Calculated properties

| compound | space group | theory | result | observed |
|---|---|---|---|---|
| aragonite-type LaBO3 | - | r2SCAN | calculated density 5.30 g/cm3; formation energy with respect to competing phases -69 meV/atom; cohesion energy 7.07 eV/atom | LaBO3 (high-temperature monoclinic, P21/m): density = 5.06 g/cm³ (directly measured density) |
| MgAl3As3Te | Pmc21 | r2SCAN | calculated density 3.76 g/cm3; formation energy with respect to competing phases 70 meV/atom; cohesion energy 3.59 eV/atom | - |
| TiSi7C8 | F-43m | r2SCAN+rVV10 | calculated density 3.32 g/cm3; formation energy with respect to competing phases 158 meV/atom; cohesion energy 6.52 eV/atom | - |
| ZnSnF6 | R-3 | r2SCAN | calculated density 4.66 g/cm3; formation energy with respect to competing phases -78 meV/atom; cohesion energy 3.94 eV/atom | - |
| trigonal Mg3Se2S | P-3m1 | r2SCAN+rVV10 | calculated density 3.76 g/cm3; formation energy with respect to competing phases 11 meV/atom; cohesion energy 3.86 eV/atom | - |
| tetragonal Mn5B2As | I4/mcm | r2SCAN | calculated density 7.24 g/cm3; cohesion energy 4.22 eV/atom; density of states at the Fermi energy 0.605 per eV per atom | - |
| tetragonal Sr2CaSiO5 | P4/ncc | r2SCAN | calculated density 4.07 g/cm3; formation energy with respect to competing phases 52 meV/atom; cohesion energy 5.95 eV/atom | - |
| VO2F | P2/c | r2SCAN+rVV10 | calculated density 2.87 g/cm3; cohesion energy 5.52 eV/atom | - |
| cubic BaHgTe2 | Pa-3 | r2SCAN+rVV10 | calculated density 6.28 g/cm3; formation energy with respect to competing phases 46 meV/atom; cohesion energy 3.09 eV/atom | - |
| Ra9Sn4O16(O2) | P4/m | r2SCAN | calculated density 8.56 g/cm3; cohesion energy 4.91 eV/atom | - |
| rhombohedral Nb2InC | R-3m | r2SCAN | calculated density 7.96 g/cm3; cohesion energy 6.20 eV/atom; density of states at the Fermi energy 0.429 per eV per atom | Nb2InC (P63/mmc): density = 8.3 g/cm³ |
| tetragonal Ti2RuCu | P4/mmm | r2SCAN | calculated density 7.54 g/cm3; formation energy with respect to competing phases 78 meV/atom; cohesion energy 5.30 eV/atom; density of states at the Fermi energy 0.97 per eV per atom | - |
| CoNi4Sb4Te | P3m1 | r2SCAN | calculated density 8.47 g/cm3; formation energy with respect to competing phases 76 meV/atom; cohesion energy 3.74 eV/atom; density of states at the Fermi energy 0.51 per eV per atom | - |
| In19AlSb4As16 | P1 | HSE06 | calculated density 5.51 g/cm3; formation energy with respect to competing phases 19 meV/atom | - |
| Ta35AgTe5Se5 | P4 | r2SCAN+rVV10 | calculated density 13.51 g/cm3 | - |
| Ba5SrO6 | C2/m | r2SCAN | calculated density 5.85 g/cm3; formation energy with respect to competing phases 13 meV/atom; cohesion energy 5.20 eV/atom | - |